Computed values

monoclinic HfO2 (P21/c), interstitial H next to interstitial O, charge +1, at a 3-fold site of O, C1 symmetry, local vibrational mode: the highest of 4, mainly a stretch of O-H | r2SCAN | harmonic frequency shift on replacing the defect's hydrogen with deuterium -962.2 1/cm | harmonic isotopic frequency ratio ω_H/ωD (D substituted for the H atom of the defect) 1.375 | harmonic isotopic shift on replacing ¹⁶O with ¹⁸O at a site 0.97 Å from the defect's H -11.0 1/cm
ZrCl4 adsorbed on Si(111), with one Cl on each top Si atom, coverage 0.87 per nm², intact | r²SCAN+rVV10 | smallest interatomic distance between non-bonded adsorbate Zr and surface Cl atoms 4.36 Å | largest change in Zr-Cl bond length on adsorption -0.003 Å
Mo(110) with one threefold-site O atom per two top-layer Mo atoms (2×1 periodicity), surface Mo atom (bonded to O and 10 Mo, and to C of the adsorbate; 1.0 Å below the adsorbate-free surface's top heavy atom) beside intact adsorbed tricarbonyl(2,3-dimethylbutadiene)ruthenium, surface concentration Γ = 0.89 nm⁻² | RPBE ΔSCF on r²SCAN+rVV10 geometries (remark: its lab check passed, but had no case like this; at best metastable, as a reacted form is lower) | BE(Mo 3d5/2) relative to the Fermi edge with single-line experimental calibration 228.21 eV | Mo 3d5/2 chemical shift referenced to the substrate's own Mo 3d5/2 line 0.32 eV
hexafluoroacetylacetone (enol) adsorbed on hydroxylated bixbyite Y2O3(111), with 3.1 bridging OH per nm², not dissociated, surface concentration 0.52E14 cm-2 | RPBE-D3//r²SCAN+rVV10 (remark: not checked against measurements; at best metastable, as a reacted form is lower in r2SCAN+rVV10) | Ead (negative values indicate attraction to the surface) -1.61 eV
α-cristobalite SiO2(101) with NH2 at an areal density of 4.9 × 10¹⁴ cm⁻², reaction N-H* + SiCl4 → N-SiCl3* + HCl (first ligand exchange), 1.63 nm² supercell | transition-state theory on HSE06-D3(BJ)//r²SCAN+rVV10 with a CCSD(T) cluster correction (remark: r2SCAN+rVV10 missed its lab check on barriers; the surface is metastable, as it has a lower form) | lg(k/s⁻¹) for passage over the barrier from the adsorbed state at 300 °C 10.6 | lg(k/s⁻¹) for passage over the barrier from the adsorbed state at 400 °C 11.0
clean ruthenium (0001) surface, reaction Hf(NEtMe)4 → Hf(NEtMe)3* + NEtMe* (Hf(NEtMe)4 = tetrakis(ethylmethylamido)hafnium) at a full inhibitor layer of butanethiol (bound by BuSH → C4H9S* + ½ H2; 5.7 per nm²), less one molecule per cell,, 1.57 nm² periodic slab, gas held at 10 Pa | transition-state theory on r²SCAN+rVV10 (remark: not checked against measurements; from a constrained structure, not a true saddle; with estimated vibrations) | log10(A / s⁻¹) for the reaction from the adsorbed state at 250 °C 9.7 | common logarithm of the forward reaction rate coefficient (per second, from the adsorbed state) at 250 °C -40.2
wurtzite aluminum nitride, substitutional Cl on the N site, lowest-energy configuration for each charge state | r2SCAN (remark: not checked against measurements) | relaxation volume (charge state +1, electron reservoir at the VBM) 14.2 Å3 | relaxation volume in charge state +1 with the Fermi level at the conduction band minimum 21.0 Å3 | biaxial strain coefficient of the formation energy ((001) plane, tensile strain positive) in charge state +1, Fermi energy at the valence-band maximum -164 meV/% | minimum ∂E_form/∂ε over orientations, uniaxial tension along [100] with lateral relaxation, charge state +1, Fermi level at Ev -65 meV/% | formation energy change per unit tensile strain under [100] uniaxial stress, highest value over orientations, q = +1, EF at the valence band maximum -45 meV/%
single In adatom on free-standing graphene containing a reconstructed V2(555-777) divacancy, at the top of the penetration barrier | r²SCAN+rVV10 | perpendicular distance from the mid-plane of the sheet 0.39 Å | Bader charge on the In atom 1.28 e | r_min(In–C) 1.97 Å | energy required to deform the sheet 9.18 eV
a-InGaZnO4 (low density, 4.75 g/cc), Ga atom (bonded to 4 O at 1.82 to 1.88 Å) (the higher in coupling of 2 such), quenched sample no. 4, free of defects | HSE06 on r²SCAN geometries (remark: such values missed their lab check; a learned potential made the glass; the sign means little, as η is near 1) | ⁷¹Ga C_Q 16.9 MHz
bilayer of α-In2Se3 (fourfold side down) on α-In2Se3 (fourfold side up) in AcBbA AbBcA stacking, out-of-plane pressure of 1 GPa, stacking labeled bottom to top, anions in uppercase | HSE06-D3(BJ) on r²SCAN+rVV10 geometries (remark: not checked against measurements; a layer's own planes slip at some shifts, so it may keep its form only by symmetry; sensitive to the layer spacing, which this method didn't relax) | energy (enthalpy) relative to AcBbA BcCaB stacking 210.18 meV per unit cell
CH3N(CH3)CHC(CH3)(O)O* fragmentation step giving CH3N(CH)CH3* + CH3C(O)O* on an Cu(111) slab | RPBE//rev-vdW-DF2 | Ea from the adsorbed reactant 0.41 eV
scandium trialuminide (Al3Sc) (Pm-3m), substitutional In on the Sc site | RPBE on r²SCAN geometries (remark: not checked against measurements) | solution energy of In relative to bulk In and bulk Sc 3.35 eV